{"compound": "decomposition of surface-bound Mo(PF3)6 to surface-bound Mo(PF3)5 and PF3 on silicon-terminated Mo3Si(110)", "method": "harmonic transition-state theory on optB88-vdW//rev-vdW-DF2", "remark": "the same calculation in rev-vdW-DF2 missed its lab check on barriers", "log10 of the reaction probability per collision from the gas (300 °C)": -9.4}
{"compound": "dissociation of adsorbed SiH3N(CH3)2 into adsorbed N(CH3)2 and SiH3 on the Si-terminated (112) surface of tetragonal MoSi2 carrying 2.4 (CH3)3CN per nm²", "system": "cell cross-section 1.65 nm^2", "method": "harmonic transition-state theory on RPBE//rev-vdW-DF2", "remark": "DFT didn't follow the whole path; may be too fast, as any rise to the separated fragments isn't counted", "log10 of the reaction probability per collision from the gas (300 °C, if the layer doesn't block it)": -28.2}
{"compound": "CH3OH* → CH3O* + H* on Cp-precovered Ru(10-15) (1.8 Cp/nm²)", "system": "cell cross-section 1.69 nm^2", "method": "harmonic transition-state theory on RPBE//rev-vdW-DF2", "remark": "any barrier to entering the layer is left out", "log10 of the reaction probability per collision from the gas (300 °C, if the layer doesn't block it)": -5.7}
{"compound": "dissociation of adsorbed O3 into adsorbed O2 and O on O-precovered Ir(211) (9.1 O atoms per nm²)", "system": "cell cross-section 1.09 nm^2", "method": "harmonic transition-state theory on optB88-vdW//rev-vdW-DF2", "remark": "the same calculation in rev-vdW-DF2 missed its lab check on clean surfaces' barriers; the layer has a lower arrangement that the search missed; the layer rearranges into a higher form than its reference, and a lower one may exist; the search may have missed a lower arrangement of the layer; any barrier to entering the layer is left out; no saddle, as the path falls straight to the products", "log10 of the reaction probability per collision from the gas (300 °C, if the layer doesn't block it)": 0.0}
{"compound": "reaction Rh(Me-amd)(CO)2* → Rh(CO)2* + Me-amd* on Rh(111) precovered with 23.5 B per nm²", "system": "1.57 nm² cell, Me-amd: N,N'-dimethylacetamidinate", "method": "harmonic transition-state theory on r²SCAN+rVV10//rev-vdW-DF2", "remark": "the same calculation in rev-vdW-DF2 missed its lab check on clean surfaces' barriers; the layer has a lower arrangement that the search missed; the surface itself rearranges; the search may have missed a lower arrangement of the layer; DFT didn't follow the whole path; the slab's lower magnetic state isn't used; may be too fast, as any rise to the separated fragments isn't counted", "log10 of the reaction probability per collision from the gas (300 °C)": 0.0}
{"compound": "reaction HCl* → Cl* + H* on Al/Rh-terminated RhAl(110) precovered with 6.9 Cl per nm²", "system": "cell cross-section 1.01 nm^2", "method": "harmonic transition-state theory on optB88-vdW//rev-vdW-DF2", "remark": "the same calculation in rev-vdW-DF2 missed its lab check on clean surfaces' barriers; any barrier to entering the layer is left out", "log10 of the reaction probability per collision from the gas (300 °C, if the layer doesn't block it)": -1.3}
{"compound": "reaction Al(CH3)2Cl* → Al(CH3)2* + Cl* on Al-terminated γ-TiAl(110) precovered with 17.5 Al per nm²", "system": "cell cross-section 1.37 nm^2", "method": "harmonic transition-state theory on RPBE//rev-vdW-DF2", "remark": "may be too fast, as any rise to the separated fragments isn't counted", "log10 of the reaction probability per collision from the gas (300 °C)": -2.8}
{"compound": "reaction TiCpCl3* → Ti(cyclo[CCHCHCHCH])Cl3* + H* on Al-terminated Al3Ti(110) precovered with 2.9 CH3CH(CH2)CH3 per nm²", "system": "cell cross-section 1.4 nm^2", "method": "harmonic transition-state theory on RPBE//rev-vdW-DF2", "remark": "the layer rearranges into a higher form than its reference, and a lower one may exist; the search may have missed a lower arrangement of the layer; any barrier to entering the layer is left out; may be too fast, as any rise to the separated fragments isn't counted", "log10 of the reaction probability per collision from the gas (300 °C, if the layer doesn't block it)": -29.9}
{"compound": "HCOOH* → HCOO* + H* on Mo(321) precovered with 10.8 F/nm²", "system": "cell cross-section 1.11 nm^2", "method": "harmonic transition-state theory on r²SCAN+rVV10//rev-vdW-DF2", "remark": "the same calculation in rev-vdW-DF2 missed its lab check on clean surfaces' barriers; any barrier to entering the layer is left out", "log10 of the reaction probability per collision from the gas (300 °C, if the layer doesn't block it)": -2.1}
{"compound": "SiCl4* → SiCl3* + Cl* on the Si-terminated NiSi2(111) surface with 1.7 PF3/nm² preadsorbed", "system": "cell cross-section 1.15 nm^2", "method": "harmonic transition-state theory on RPBE//rev-vdW-DF2", "remark": "any barrier to entering the layer is left out; only an estimate, as no saddle converged; may be too fast, as any rise to the separated fragments isn't counted", "log10 of the reaction probability per collision from the gas (300 °C, if the layer doesn't block it)": -13.5}
{"compound": "acetylacetonate release AlH2(acac)* → AlH2* + acac* on cobalt (0001)", "system": "acac: acetylacetonate", "method": "harmonic transition-state theory on RPBE//rev-vdW-DF2", "remark": "the path may rise further; only an estimate, as no saddle converged; a reactant or product has no intact minimum", "log10 of the reaction probability per collision from the gas (300 °C)": -17.5}
{"compound": "reaction Co(iPr-dad)2* → Co(CH3CH(CH3)NCHCNCH(CH3)CH3)(iPr-dad)* + H* on Co/Si-terminated CoSi(100) precovered with 0.6 iPr-dad per nm²", "system": "1.56 nm² cell, iPr-dad: 1,4-diisopropyl-1,4-diazabutadiene", "method": "harmonic transition-state theory on r²SCAN+rVV10//rev-vdW-DF2", "remark": "the same calculation in rev-vdW-DF2 missed its lab check on clean surfaces' barriers; the energy of spin polarization is rev-vdW-DF2's; any barrier to entering the layer is left out; the slab's lower magnetic state isn't used; may be too fast, as any rise to the separated fragments isn't counted", "log10 of the reaction probability per collision from the gas (300 °C, if the layer doesn't block it)": -0.2}
{"compound": "the reaction Ru(EtCp)2* → Ru(EtCp)* + (EtCp)* on Al-terminated RuAl(100) precovered with 13.6 H per nm²", "system": "1.61 nm² cell", "method": "harmonic transition-state theory on RPBE//rev-vdW-DF2", "remark": "any barrier to entering the layer is left out; DFT didn't follow the whole path; may be too fast, as any rise to the separated fragments isn't counted", "log10 of the reaction probability per collision from the gas (300 °C, if the layer doesn't block it)": -18.6}
{"compound": "reaction RhF6* → RhF5* + F* on Si-terminated MnP-type RhSi(011) (axes b < a < c) precovered with 10.1 F per nm²", "system": "cell cross-section 1.58 nm^2", "method": "harmonic transition-state theory on RPBE//rev-vdW-DF2", "remark": "the layer has a lower arrangement that the search missed; the saddle has no imaginary mode on a rigid slab; a structure isn't fully relaxed; the surface itself rearranges; the layer rearranges into a higher form than its reference, and a lower one may exist; may include a further rebuilding of the surface; any barrier to entering the layer is left out; may be too fast, as any rise to the separated fragments isn't counted", "log10 of the reaction probability per collision from the gas (300 °C, if the layer doesn't block it)": 0.0}
{"compound": "reaction Cu(Me-amd)* → Cu* + Me-amd* on Al-terminated θ-CuAl2(001) precovered with 16.4 H per nm²", "system": "1.46 nm² cell, Me-amd: N,N'-dimethylacetamidinate", "method": "harmonic transition-state theory on optB88-vdW//rev-vdW-DF2", "remark": "the same calculation in rev-vdW-DF2 missed its lab check on clean surfaces' barriers; the saddle has no imaginary mode on a rigid slab; the surface itself rearranges; the layer rearranges into a higher form than its reference, and a lower one may exist; the search may have missed a lower arrangement of the layer; may include a further rebuilding of the surface; may be too fast, as any rise to the separated fragments isn't counted", "log10 of the reaction probability per collision from the gas (300 °C, if the layer doesn't block it)": 0.0}
{"compound": "reaction Ni(CH2CHCH2)(Cp)* → Ni(Cp)* + CH2CHCH2* on Ni-terminated δ-Ni2Si(100) (axes b < a < c) precovered with 2.9 N(CH3)2 per nm²", "system": "cell cross-section 1.05 nm^2", "method": "harmonic transition-state theory on rev-vdW-DF2", "remark": "this method missed its lab check on clean surfaces' barriers; the surface itself rearranges; the layer rearranges into a higher form than its reference, and a lower one may exist; may be too fast, as any rise to the separated fragments isn't counted", "log10 of the reaction probability per collision from the gas (300 °C, if the layer doesn't block it)": -1.2}
{"compound": "the reaction Ni(acac)2* → Ni(acac)* + acac* on Ni/Si-terminated NiSi(111) precovered with 3.9 CH3 per nm²", "system": "1.54 nm² cell, acac: acetylacetonate", "method": "harmonic transition-state theory on optB88-vdW//rev-vdW-DF2", "remark": "the same calculation in rev-vdW-DF2 missed its lab check on clean surfaces' barriers; the path may rise further; a lower path may have been missed; any barrier to entering the layer is left out; only an estimate, as no saddle converged; may be too fast, as any rise to the separated fragments isn't counted; DFT didn't follow the whole path", "log10 of the reaction probability per collision from the gas (300 °C, if the layer doesn't block it)": 0.0}
{"compound": "surface reaction TaCl5_ad → TaCl4_ad + Cl_ad on Si-terminated TaSi2(10-12) in the presence of 17.7 coadsorbed Ta per nm²", "system": "cell cross-section 1.53 nm^2", "method": "harmonic transition-state theory on rev-vdW-DF2", "remark": "this method missed its lab check on clean surfaces' barriers; the layer has a lower arrangement that the search missed; the surface itself rearranges; may be too fast, as any rise to the separated fragments isn't counted", "log10 of the reaction probability per collision from the gas (300 °C)": 0.0}
{"compound": "the reaction SiH3Cl* → SiH3* + Cl* on Si-terminated PtSi(011) (axes b < a < c) precovered with 17.7 Pt per nm²", "system": "1.58 nm² cell", "method": "harmonic transition-state theory on RPBE//rev-vdW-DF2", "remark": "the path may rise further; only an estimate, as no saddle converged; further bonds break past the saddle", "log10 of the reaction probability per collision from the gas (300 °C)": -5.9}
{"compound": "Cl transfer from adsorbed SiH3Cl to the surface, leaving adsorbed SiH3, on Si-terminated C54-TiSi2(111) already bearing 10.3 CH3 per square nanometer", "system": "cell cross-section 1.36 nm^2", "method": "harmonic transition-state theory on RPBE//rev-vdW-DF2", "remark": "the layer has a lower arrangement that the search missed; the surface itself rearranges; counts from the reactant's rearranged layer; the top may be too high, as its layer is in a higher form than the reactant's; may include a further rebuilding of the surface; the barrier may be too low, as DFT didn't follow the whole path", "log10 of the reaction probability per collision from the gas (300 °C, if the layer doesn't block it)": -36.1}
{"compound": "the reaction NbBr5* → NbBr4* + Br* on Si-terminated NbSi2(10-12) precovered with 7.8 Cl per nm²", "system": "1.53 nm² cell", "method": "harmonic transition-state theory on optB88-vdW//rev-vdW-DF2", "remark": "the same calculation in rev-vdW-DF2 missed its lab check on clean surfaces' barriers; the layer has a lower arrangement that the search missed; the surface itself rearranges; the layer rearranges into a higher form than its reference, and a lower one may exist; any barrier to entering the layer is left out; may be too fast, as any rise to the separated fragments isn't counted", "log10 of the reaction probability per collision from the gas (300 °C, if the layer doesn't block it)": -4.3}
{"compound": "reaction SiH3N(CH3)2* → N(CH3)2* + SiH3* on Ru/Si-terminated CsCl-type RuSi(110) precovered with 6.2 CO per nm²", "system": "cell cross-section 0.97 nm^2", "method": "harmonic transition-state theory on RPBE//rev-vdW-DF2", "remark": "the surface itself rearranges; no saddle was found on the path; may be too fast, as any rise to the separated fragments isn't counted", "log10 of the reaction probability per collision from the gas (300 °C, if the layer doesn't block it)": -15.4}